[PBEsol] Sr-doped polar orthorhombic Hf₀.₅Zr₀.₅O₂ (Pca2₁) with Sr on 6.25% of cation sites and charge-compensating vacancies on 3.12% of O sites, zero pressure, one Hf₁₅Zr₁₅Sr₂O₆₂ SQS: mean static relative permittivity at constant strain = 24.5, long-axis (a) static dielectric constant, strain-clamped = 22.0, ε22(0), electronic plus ionic, at fixed strain = 25.1, κ along the polar axis c (static, fixed strain) = 26.3
[r2SCAN+rVV10] H2S adsorbed on bare Au(111), coverage 0.86 per nm², intact (remark: the real surface's reconstruction is left out): deformation energy of the surface = 0.02 eV, distortion energy of the adsorbate, E_dist,ads = 0.00 eV, adsorbate-slab interaction energy, excluding deformation energies = -0.54 eV, nonlocal dispersion contribution to the adsorption energy = -0.21 eV, change in zero-point vibrational energy on adsorption = 0.05 eV, highest harmonic ν̃ of the adsorbate = 2664 cm-1
[r2SCAN ΔSCF on r2SCAN+rVV10 geometries] uncovered (110) face of molybdenum, surface Mo atom (bonded to 10 Mo, and to O of the adsorbate; level with the adsorbate-free surface's top heavy atom; one of 2 alike) beside intact adsorbed AlMe2(OiPr), surface concentration Γ = 0.89 nm⁻² (remark: its lab check passed, but had no case like this; at best metastable, as a reacted form is lower): EB(Mo 3d5/2) (EF = 0, calibrated to one experimental line) = 227.82 eV, binding energy offset of the molybdenum 3d5/2 photoemission peak from the substrate's own peak = -0.08 eV, initial-state Mo 3d5/2 chemical shift referenced to the substrate signal = 0.05 eV, final-state relaxation term in BE(Mo 3d5/2) − BE(substrate Mo 3d5/2) = -0.13 eV
[LAK + Landauer transport] the Σ19 (331)[1-10] symmetric tilt grain boundary in fcc Ir (remark: the same calculation in r2SCAN missed its lab check): resistance-area product = 0.697 fΩ m², mean reflection coefficient for electrons = 57.7 %, Landauer conductance per unit cross-sectional area = 0.8277 ×10¹⁵ S/m²
[PBEsol] diamond-cubic germanium (Fd-3m), arsenic at an interstitial site (Asᵢ), at the lowest point of the migration energy curve (remark: a rival form or path lies close; the same calculation in r2SCAN missed its lab check): ΔV_rel (q = +1, EF = EV) = 29.7 Å^3, relaxation volume in charge state +1 with the Fermi level at the conduction band minimum = 36.7 Å^3
[harmonic transition-state theory on optB88-vdW//rev-vdW-DF2] dissociation of adsorbed H₂ into 2 adsorbed H atoms on Rh(111) at an EtCp coverage of 2.5 nm⁻², supercell area of 1.57 nm² (remark: the same calculation in rev-vdW-DF2 missed its lab check on clean surfaces' barriers): log10 of the reverse reaction rate per site in s⁻¹ at unit coverages and 300 °C = 7.1, log10 of the probability of reaction per impinging gas molecule at 300 °C, provided the layer does not block it = -2.2
[ωB97M-V//r2SCAN+rVV10 with a CCSD(T) cluster correction] Si(111) terminated with one H per outermost Si atom, etch step (*Si)GeH2Cl → *SiCl + GeH2(g) (GeH2 leaving), 1.15 nm² supercell (remark: r2SCAN+rVV10 missed its lab check on desorption): reaction energy including product desorption = 1.85 eV
[LAK on r2SCAN geometries] amorphous phase of InGaZnO₄ (3 K/ps quench), O atom (bonded to 3 In and 1 Zn at 1.97 to 2.27 Å), undefected host, quenched structure no. 4 (remark: such values missed their lab check; a learned potential made the glass; the sign means little, as η is near 1): C_Q(¹⁷O) = -2.24 MHz